First-principles data

An O atom (bonded to 1 In and 2 Ga; 3.94 Å from the defect) at interstitial H (charge -1; as a hydroxyl; nearest metals Ga at 2.3 Å, In at 2.4 Å, In at 2.4 Å, Zn at 2.5 Å and Ga at 2.5 Å) in amorphous In-Ga-Zn-O (In:Ga:Zn = 2:2:1) was studied in HSE06 on r2SCAN geometries (remark: such values missed their lab check; a learned potential made the glass; it may ionize in a larger cell; metals trap two of the electrons, and in HSE06 such forms are almost never as stable as charge +1), where its quadrupole coupling C_Q of ¹⁷O equals 5.90 MHz.

Within HSE06 on r2SCAN geometries, an O atom (neighbours Ga at 1.83 Å (which has 4 O), Ga at 1.90 Å (3 O), Zn at 1.99 Å (4 O); 3.01 Å from the defect) at an O vacancy (charge 0; the missing O was bonded to 2 Ga and 1 Zn; nearest metals Ga at 1.6 Å, Ga at 1.8 Å, Zn at 2.5 Å, Ga at 3.0 Å and Ga at 3.3 Å) in amorphous Ga-Zn oxide (Ga:Zn = 5:1) (remark: such values missed their lab check; a learned potential made the glass) is found to have a quadrupole coupling C_Q of ¹⁷O of 5.12 MHz and a field-gradient asymmetry η of 0.76.

An O atom (bonded to 1 In, 1 Ga and 2 Zn; 2.67 Å from the defect) at interstitial H (charge +1; as a hydroxyl; nearest metals Ga at 2.4 Å, Zn at 2.4 Å, In at 3.1 Å, Ga at 3.3 Å and Ga at 3.3 Å) in amorphous InGaZnO4 of low density (5.24 g/cm³) was studied in LAK on r2SCAN geometries (remark: such values missed their lab check; a learned potential made the glass), where its quadrupole coupling C_Q of ¹⁷O equals 2.70 MHz.

An O atom (bonded to 1 In and 2 Ga; 3.02 Å from the defect) at an O vacancy holding one H (charge +1; as H on metal; the missing O was bonded to 2 In, 1 Ga and 1 Zn; nearest metals Ga at 1.7 Å, In at 2.1 Å, In at 2.6 Å, Zn at 2.6 Å and Ga at 3.7 Å) in amorphous In-Ga-Zn-O (In:Ga:Zn = 1:3:2) was studied in r2SCAN (remark: such values missed their lab check; a learned potential made the glass), where its quadrupole coupling C_Q of ¹⁷O equals 4.00 MHz and its field-gradient asymmetry η equals 0.12.

Within HSE06 on r2SCAN geometries, an O atom (bonded to 1 In and 2 Ga; to 2 In and 1 Ga without the defect; 3.94 Å from the defect) at an O vacancy (charge +2; the missing O was bonded to 1 In, 1 Ga and 2 Zn; nearest metals Zn at 2.3 Å, Zn at 2.3 Å, Ga at 2.9 Å, Ga at 3.2 Å and In at 3.7 Å) in amorphous In-Ga-Zn-O (In:Ga:Zn = 4:2:3) (remark: such values missed their lab check; a learned potential made the glass; includes a lasting rearrangement of the glass) is found to have a quadrupole coupling C_Q of ¹⁷O of 4.53 MHz.

Within HSE06 on r2SCAN geometries, an O atom (bonded to 1 In and 3 Zn; 2.25 Å from the defect) at interstitial H (charge +1; as a hydroxyl; nearest metals Zn at 2.4 Å, Zn at 2.4 Å, Zn at 2.6 Å, Zn at 2.7 Å and Zn at 2.7 Å) in indium zinc oxide (amorphous, 1 In per 5 Zn) (remark: such values missed their lab check; a learned potential made the glass) is found to have a quadrupole coupling C_Q of ¹⁷O of 3.14 MHz.

Within LAK on r2SCAN geometries, an O atom (of a hydroxyl; neighbours Zn at 2.06 Å (which has 5 O), In at 2.17 Å (6 O), In at 2.39 Å (5 O); H at 1.015 Å; 1.01 Å from the defect) at interstitial H (charge -1; as a hydroxyl; nearest metals Zn at 2.4 Å, In at 2.6 Å, In at 2.7 Å, In at 2.7 Å and In at 2.8 Å) in amorphous In-Ga-Zn-O (In:Ga:Zn = 5:1:3) (remark: such values missed their lab check; a learned potential made the glass; it may ionize in a larger cell; metals trap two of the electrons, and in HSE06 such forms are almost never as stable as charge +1) is found to have a quadrupole coupling C_Q of ¹⁷O of -3.48 MHz and a field-gradient asymmetry η of 0.46.

Within HSE06 on r2SCAN geometries, an O atom (bonded to 2 In and 1 Zn; 3.25 Å from the defect) at an O vacancy holding one H (charge -1; as H on metal; the missing O was bonded to 2 In and 1 Ga; nearest metals In at 1.9 Å, Ga at 2.1 Å, In at 2.3 Å, Zn at 2.7 Å and Zn at 3.2 Å) in amorphous In-Ga-Zn-O (In:Ga:Zn = 2:1:1) (remark: such values missed their lab check; a learned potential made the glass; it may ionize in a larger cell; metals trap two of the electrons, and in HSE06 such forms are almost never as stable as charge +1) is found to have a quadrupole coupling C_Q of ¹⁷O of -5.55 MHz.

An O atom (bonded to 2 In and 1 Zn; 3.79 Å from the defect) at interstitial H (charge -1; as H on metal; nearest metals Zn at 1.8 Å, In at 1.9 Å, Zn at 2.4 Å, In at 3.3 Å and Zn at 3.4 Å) in amorphous In-Ga-Zn-O (In:Ga:Zn = 2:1:2) was studied in r2SCAN (remark: such values missed their lab check; a learned potential made the glass; usually not the lowest form at this charge), where its quadrupole coupling C_Q of ¹⁷O equals -3.14 MHz and its field-gradient asymmetry η equals 0.53.

Within LAK on r2SCAN geometries, an O atom (bonded to 2 In and 2 Ga; 3.63 Å from the defect) at interstitial H (charge +1; as a hydroxyl; nearest metals Zn at 2.2 Å, Zn at 2.3 Å, In at 2.7 Å, In at 2.7 Å and In at 2.8 Å) in amorphous In-Ga-Zn-O (In:Ga:Zn = 4:1:1) (remark: such values missed their lab check; a learned potential made the glass; includes a lasting rearrangement of the glass) is found to have a quadrupole coupling C_Q of ¹⁷O of 3.59 MHz.

Within HSE06 on r2SCAN geometries, an O atom (bonded to 1 Ga and 3 Zn at 1.87 to 2.06 Å) (the lower in coupling of 2 such) in amorphous Ga-Zn oxide (Ga:Zn = 1:5) (defect-free, quenched sample 1) (remark: such values missed their lab check; a learned potential made the glass) is found to have a quadrupole coupling C_Q of ¹⁷O of -2.10 MHz.

Within HSE06 on r2SCAN geometries, an O atom (bonded to 4 In; 3.12 Å from the defect) at interstitial H (charge +1; as a hydroxyl; nearest metals Ga at 2.3 Å, In at 2.6 Å, In at 2.8 Å, In at 3.0 Å and In at 3.0 Å) in indium gallium oxide (amorphous, 3 In per 1 Ga) (remark: such values missed their lab check; a learned potential made the glass) is found to have a quadrupole coupling C_Q of ¹⁷O of 3.51 MHz.

Within LAK on r2SCAN geometries, an O atom (bonded to 2 In and 2 Ga; 3.62 Å from the defect) at interstitial H (charge +1; as a hydroxyl; nearest metals Ga at 2.3 Å, In at 2.5 Å, Ga at 2.7 Å, Ga at 2.8 Å and In at 3.1 Å) in indium gallium oxide (amorphous, 1 In per 2 Ga) (remark: such values missed their lab check; a learned potential made the glass) is found to have a quadrupole coupling C_Q of ¹⁷O of 2.58 MHz.

Within HSE06 on r2SCAN geometries, an O atom (bonded to 2 In and 1 Ga; 2.87 Å from the defect) at an O vacancy holding one H (charge +1; as H on metal; the missing O was bonded to 1 In and 2 Ga; nearest metals Ga at 1.7 Å, In at 2.2 Å, Ga at 2.8 Å, In at 3.4 Å and Ga at 3.6 Å) in amorphous In-Ga oxide (In:Ga = 1:1) (remark: such values missed their lab check; a learned potential made the glass; includes a lasting rearrangement of the glass) is found to have a quadrupole coupling C_Q of ¹⁷O of 5.57 MHz.

An O atom (bonded to 4 In; 2.90 Å from the defect) at an O vacancy (charge +2; the missing O was bonded to 3 In; nearest metals In at 2.4 Å, In at 2.6 Å, In at 2.8 Å, In at 3.8 Å and In at 3.9 Å) in non-crystalline In$_2$O$_3$ was studied in LAK on r2SCAN geometries (remark: such values missed their lab check; a learned potential made the glass; the sign means little, as η is near 1), where its quadrupole coupling C_Q of ¹⁷O equals 2.88 MHz.

An O atom (of a hydroxyl; neighbours Zn at 1.95 Å (which has 3 O), Zn at 1.98 Å (4 O), Zn at 2.26 Å (5 O); H at 0.975 Å; 0.98 Å from the defect) at an O vacancy holding two H (charge +2; as one H on metal and a hydroxyl; the missing O was bonded to 2 Ga and 1 Zn; nearest metals Ga at 1.7 Å, Ga at 2.1 Å, Zn at 2.2 Å, Zn at 3.3 Å and Zn at 3.5 Å) in gallium zinc oxide (amorphous, 1 Ga per 1 Zn) was studied in HSE06 on r2SCAN geometries (remark: such values missed their lab check; a learned potential made the glass), where its quadrupole coupling C_Q of ¹⁷O equals -5.98 MHz and its field-gradient asymmetry η equals 0.71.

An O atom (bonded to 2 In and 2 Zn; 3.38 Å from the defect) at an O vacancy holding one H (charge +1; as H on metal; the missing O was bonded to 1 In and 3 Zn; nearest metals Zn at 1.9 Å, Zn at 2.0 Å, Zn at 2.2 Å, In at 2.4 Å and Zn at 3.0 Å) in indium zinc oxide (amorphous, 1 In per 1 Zn) was studied in LAK on r2SCAN geometries (remark: such values missed their lab check; a learned potential made the glass), where its quadrupole coupling C_Q of ¹⁷O equals 2.98 MHz.

An O atom (bonded to 1 In and 3 Zn; 3.27 Å from the defect) at interstitial H (charge -1; as a hydroxyl; nearest metals Zn at 2.4 Å, Zn at 2.6 Å, Zn at 2.6 Å, Ga at 2.7 Å and In at 2.7 Å) in amorphous In-Ga-Zn-O (In:Ga:Zn = 1:1:4) was studied in r2SCAN (remark: such values missed their lab check; a learned potential made the glass; the structure isn't a minimum in HSE06; it may ionize in a larger cell; metals trap two of the electrons, and in HSE06 such forms are almost never as stable as charge +1), where its quadrupole coupling C_Q of ¹⁷O equals 3.18 MHz and its field-gradient asymmetry η equals 0.43.

Within HSE06 on r2SCAN geometries, an O atom (bonded to 1 Ga and 3 Zn at 1.87 to 2.09 Å) in gallium zinc oxide (amorphous, 1 Ga per 2 Zn) (defect-free, quenched sample 2) (remark: such values missed their lab check; a learned potential made the glass) is found to have a quadrupole coupling C_Q of ¹⁷O of -3.32 MHz.

Within HSE06 on r2SCAN geometries, an O atom (bonded to 4 In at 2.13 to 2.39 Å) in amorphous In-Ga-Zn-O (In:Ga:Zn = 3:1:1) (defect-free, quenched sample 4) (remark: such values missed their lab check; a learned potential made the glass) is found to have a quadrupole coupling C_Q of ¹⁷O of 1.21 MHz.

Within LAK on r2SCAN geometries, an O atom (bonded to 3 In; 3.53 Å from the defect) at an O vacancy (charge 0; the missing O was bonded to 1 In, 1 Ga and 2 Zn; nearest metals Ga at 1.8 Å, Zn at 1.9 Å, Zn at 2.4 Å, In at 2.5 Å and In at 3.4 Å) in amorphous In-Ga-Zn oxide (In:Ga:Zn = 3:1:2) (remark: such values missed their lab check; a learned potential made the glass) is found to have a quadrupole coupling C_Q of ¹⁷O of 4.03 MHz.

An O atom (bonded to 2 In and 2 Zn; 3.63 Å from the defect) at interstitial H (charge -1; as a hydroxyl; nearest metals Zn at 2.2 Å, Zn at 2.4 Å, Zn at 2.4 Å, Zn at 2.4 Å and Zn at 2.4 Å) in indium zinc oxide (amorphous, 1 In per 3 Zn) was studied in LAK on r2SCAN geometries (remark: such values missed their lab check; a learned potential made the glass; it may ionize in a larger cell; metals trap two of the electrons, and in HSE06 such forms are almost never as stable as charge +1), where its quadrupole coupling C_Q of ¹⁷O equals -1.46 MHz.